First-principles data

Calculations on the elementary step SiH3SiH2* + * → SiH3* + SiH2* on Si-terminated NiSi2(111) with harmonic transition-state theory on optB88-vdW//rev-vdW-DF2 (remark: the same calculation in rev-vdW-DF2 missed its lab check on barriers) yield a decadic logarithm of the forward rate coefficient in s⁻¹ at 200 °C of 3.9, a decadic logarithm of the forward rate coefficient in s⁻¹ at 300 °C of 5.3, a decadic logarithm of the forward rate coefficient in s⁻¹ at 400 °C of 6.3 and a log10 of the reverse rate constant in s⁻¹ at 300 °C, per site at unit coverages of 4.2.
With LAK on r²SCAN geometries, we obtain for an O atom (bonded to 1 In and 2 Ga at 1.87 to 2.23 Å) in amorphous InGaZnO4 of low density (5.24 g/cm³) (defect-free, quenched sample 1) (remark: such values missed their lab check; a learned potential made the glass) an oxygen-17 quadrupolar coupling C_Q of 5.18 MHz.
With r²SCAN on r²SCAN+rVV10 geometries, we obtain for reacted Si2H6 (split into H5Si2 (on O) and H (on Si)) on dehydrated amorphous SiO2 surface exposing strained silicon atoms and bearing 1.4 free OH groups per square nanometer (surface coverage 0.69 nm⁻²) (remark: one small patch, and a learned potential made the glass; the surface is metastable, as it has a lower form; other products may be lower) a ΔVL on adsorption with respect to the adsorbate-free substrate of -0.17 eV.
Calculations on a Zn atom (bonded to 4 O; 3.32 Å from the defect) at an O vacancy (charge +2; the missing O was bonded to 1 In, 1 Ga and 1 Zn; nearest metals Zn at 2.2 Å, In at 2.2 Å, Ga at 2.3 Å, Zn at 3.3 Å and In at 3.4 Å) in amorphous In-Ga-Zn oxide (In:Ga:Zn = 4:2:3) with LAK on r²SCAN geometries (remark: such values missed their lab check; a learned potential made the glass; the sign means little, as η is near 1) yield a nuclear quadrupole coupling constant C_Q of ⁶⁷Zn of 21.0 MHz.
Calculations on the aqueous reaction Si(NH2)3-N(SiH3)2 + F⁻ + NH4⁺ (Si–N cleavage, silicon nitride cluster model) (associative reaction path, 1 M etchant as a preformed complex, 3 added explicit waters) with B3LYP-D4/C-PCM (remark: this method missed its lab check; probably overstates the barrier, as another protonated group would leave first; ωB97M-V's Si-N barriers are far below those from measured etch rates) yield a Gibbs free energy rise ΔG (25 °C, between the two barrier-defining points of ωB97M-V) of 63.8 kJ/mol.
Calculations on gaseous SnHEt3 (name: triethylhydridotin) with binary-encounter-Bethe (BEB) theory on Hartree-Fock orbitals with an ωB97M-V threshold (remark: not checked against measurements) yield a total electron ionization cross section at 10 eV of 0.336 Å², a total electron ionization cross section at 12 eV of 1.23 Å², a total electron ionization cross section at 15 eV of 3.21 Å², a total electron ionization cross section at 20 eV of 8.13 Å², a total electron ionization cross section at 30 eV of 15.1 Å² and a total electron ionization cross section at 50 eV of 20.5 Å².
Calculations on the gas-phase reaction FeCpH(CO)2 → FeCp(CO)2 + H with a collision-limit estimate on r²SCAN-D4//PBE0-D3(BJ) (remark: not checked against measurements) yield an upper limit of log10 k∞ (k∞ in s⁻¹) at 200 °C of -12.3, an upper limit of log10 k∞ (k∞ in s⁻¹) at 300 °C of -7.1 and an upper limit of log10 k∞ (k∞ in s⁻¹) at 400 °C of -3.5.
Calculations on the second transition state for Si–Ge bond cleavage in Si(GeH3)2(OH)-GeH3 (SiGe cluster model) by HF in aqueous solution (3 further explicit waters, etchant at 1 mol/L, associative path; at this point: Si-Ge breaks) with ωB97M-V/SMD//B3LYP-D4 yield a Wiberg bond order between the central Si and the leaving Ge of 0.10, an IAO partial charge of the central Si of 1.15 e and an IAO atomic charge on the departing Ge atom of -0.37 e.
With LAK, we obtain for V2CAs (P63/mmc) (r2SCAN structure) a (ρ₀λ)_a, constant mean free path of 14.2 ×10⁻¹⁶ Ω m², a ρ₀λ product along c (constant mean free path approximation) of 8.70 ×10⁻¹⁶ Ω m² and a ρλ product (constant mean free path, from the direction-averaged conductivity) of 11.7 ×10⁻¹⁶ Ω m².
With scalar-relativistic ωB97M-V, we obtain for a two-atom system of uncharged Si and Te in free space (state: lowest found, energy reference: free atoms) (remark: not checked against measurements) a two-body interaction energy at 0.6 Å separation of 807.0 eV, a two-body interaction energy at 0.7 Å separation of 493.1 eV, a two-body interaction energy at 0.8 Å separation of 301.3 eV, a two-body interaction energy at 0.9 Å separation of 189.3 eV, a two-body interaction energy at 1 Å separation of 123.2 eV and a two-body interaction energy at 1.1 Å separation of 82.33 eV.
Calculations on the reaction of H2O2 with SiH(OH)2(GeH3) in water to give H2O and Si(OH)3(GeH3) (1 M in pure H2O, no dissociation, no explicit solvent waters) with ωB97M-V/C-PCM//B3LYP-D4 (remark: checked against only a few measurements) yield a ΔG_rxn at 25 °C of -445.7 kJ/mol.
With transition-state theory on r²SCAN+rVV10, we obtain for the etch step *Al + *NH2 + HF(g) → *Al-F + NH3(g) (HF turning NH2 into NH3) on AlN(0001), with NH2 on three in four of the top Al atoms and NH3 on the rest (1.00 nm² cell) (remark: not checked against measurements; a higher saddle may lie on the way; the polar slab has an unscreened field; the saddle covers only a later part of the step) a log10(r/s⁻¹) for barrier crossing per vacant site from the gas at 1 Torr and 25 °C of -12.3, a log10(r/s⁻¹) for barrier crossing per vacant site from the gas at 1 Torr and 250 °C of -6.3, a log10(r/s⁻¹) for barrier crossing per vacant site from the gas at 1 Torr and 600 °C of -3.2, a log10 of the barrier-crossing rate constant in s⁻¹ from the path's initial state at 25 °C of -15.4, a log10 of the barrier-crossing rate constant in s⁻¹ from the path's initial state at 250 °C of -3.4 and a log10 of the barrier-crossing rate constant in s⁻¹ from the path's initial state at 600 °C of 2.9.
With r²SCAN, we obtain for Ni at the coincidence interface of Cu(111) with bcc Ta(110) (solute coverage 1 atom per 0.78 nm², 14:10 coincidence cell, 10.2° rotation, Ta strained 3.1% and -2.7%) (remark: not checked against measurements; an idealized interface, with no sites tried inside the Ta; the conductor would break within itself first) a segregation energy E_seg^surf for the Ta free surface exposed by fracture, measured from a substitutional bulk Cu site (< 0 if bound) of -0.24 eV.
With a mean-field microkinetic model on optB88-vdW//rev-vdW-DF2 (worse than guessing on published processes), we obtain for thermal ALD of RhSi on Si-terminated MnP-type RhSi(011) (axes b < a < c) from Rh(acac)(CO)2, then SiH4 (doses: 10 Pa for 2 s then 100 Pa for 10 s, with 5 s purges, acac: acetylacetonate) (remark: this model missed its lab check; growth from the precursor alone may be false; the precursor already loosens a ligand as it lands; the model has no sink for the precursor's carbon, so any that stays limits growth; saturation is unsure, as dense layers rebuild the surface; no growth of RhSi, with solid SiO2 favoured; that may be false, as this functional puts deposition too far uphill) a net GPC (Rh, 200 °C) of 0.00 atoms/nm², a net GPC (Si, 200 °C) of 0.00 atoms/nm², a net GPC (Rh, 300 °C) of 0.00 atoms/nm² and a net GPC (Si, 300 °C) of 0.00 atoms/nm².
With PBEsol on r²SCAN geometries, we obtain for vacancy-mediated aluminum diffusion in titanium nitride (Fm-3m) (on the N sublattice, in a pair with one N vacancy) (remark: the same calculation in r2SCAN missed its lab check) a Q at fixed vacancy concentration of 2.00 eV.
With HSE06 + Boltzmann transport with a constant relaxation time, we obtain for SrPd2Bi2 (P21/m) (r2SCAN-relaxed structure, b < a < c) (remark: the same calculation in r2SCAN missed its lab check on Hall coefficients for a constant mean free path; without dispersion, so weakly bound layers or chains may lie too far apart; a component's sign depends on the scattering that is assumed; so anisotropic that a polycrystal's value can lie far from the mean) a directional mean of the ordinary Hall coefficient for ωcτ ≪ 1 at 295 K (RH < 0 for electrons) of 3.50 ×10⁻¹⁰ m³/C.
Calculations on the reaction H2 → H* + H* on bare C54-phase TiSi2(001) (simulation cell cross-section 1.57 nm²) with optB88-vdW//r²SCAN+rVV10 (remark: r2SCAN+rVV10 missed its lab check on barriers; the slab has a lower form) yield a ΔE‡ (from the adsorbed state) of 0.44 eV and a transition-state energy referenced to the reactants at infinite separation of 0.07 eV.
With rev-vdW-DF2, we obtain for Ta((CH3)3CN) adsorbed on N-terminated ε-TaN(10-11) (remark: this method missed its lab check) a formation energy taking Ta(s), CH4(g), NH3(g) and H2(g) as the reference states of 1.92 eV.
Calculations on 3-atom Au cluster on the Co(0001) surface (lowest-energy isomer identified, without surface reaction) with r²SCAN+rVV10 (remark: this method missed its lab check) yield a binding energy per atom relative to isolated adatoms (positive = bound) of 0.12 eV, a binding energy of one atom to the rest of the adsorbed cluster, relative to an isolated adatom (positive if bound) of 0.27 eV, an E_form per atom (vs. bulk metal) of 0.09 eV and a binding energy per atom relative to free atoms (positive = bound) of 3.73 eV.
With PBEsol, we obtain for wz-GaN:Ca,Zr with 25% Ca and 25% Zr as percentages of all cation sites (zero stress, one Ga24Ca12Zr12N48 special quasirandom structure (SQS), single-domain) (remark: not checked against measurements) a piezoelectric coefficient e33 of 2.19 C/m2, a piezoelectric coefficient e31 of -0.52 C/m2, a piezoelectric coefficient e15 of -0.26 C/m2 and a substrate-clamped piezoelectric coefficient (e31,f) of -2.18 C/m2.
Calculations on wurtzite-type AlN containing Si at 18.8% of cation sites and charge-balancing cation vacancies at 6.25% of cation sites (no applied stress, one SQS realization with cell contents Al36Si9N48) with LDA (remark: not checked against measurements) yield an a lattice parameter of 3.061 Å and a cell parameter c of 4.914 Å.
Calculations on the gas-phase reaction As(NMe2)3 → AsH(NMe2)2 + MeN=CH2 with transition-state theory on PBE0-D3(BJ) (remark: not checked against measurements) yield a common logarithm of the unimolecular rate coefficient in the high-pressure limit (s⁻¹), 200 °C of -21.2, a common logarithm of the unimolecular rate coefficient in the high-pressure limit (s⁻¹), 300 °C of -15.1 and a common logarithm of the unimolecular rate coefficient in the high-pressure limit (s⁻¹), 400 °C of -10.8.
With rev-vdW-DF2, we obtain for Mo(OH) on (110)-oriented tetragonal MoSi2 with a mixed Mo/Si terminating layer a net atoms-in-molecules (AIM) charge of the adsorbate of 0.06 e, an adsorption-induced work function change at a coverage of one adsorbate per 1.25 nm² of 0.20 eV and a highest harmonic vibrational frequency of the adsorbate of 3700 cm⁻¹.
Calculations on Ruddlesden-Popper Sr4Ti3O10 (stress-free, space group Cmce, the ideal Ruddlesden-Popper cell's axes a ≤ b) with PBEsol (remark: the same calculation in PBEsol on the r2SCAN+rVV10 structure missed its lab check) yield an electronic dielectric constant along a of 5.74, an ε∞ (E ∥ b) of 5.74 and an ε^∞_cc of 5.51.